Task: estimate the r2SCAN+rVV10 result for CdIn6Cl8 (R-3).
Answer: electron mass (in the ab plane) 1.5 m_e and electron mass (along c) 1.2 m_e

Task: estimate the r²SCAN result for rhombohedral gallium oxide (R3m, #160).
Answer: electron mass (in the ab plane) 0.25 m_e and electron mass (along c) 0.26 m_e
In experiments on Ga2O3 (β, C2/m), the electron mass is 0.28 m_e and the electron mass is 0.28 m_e (single crystal, approximate).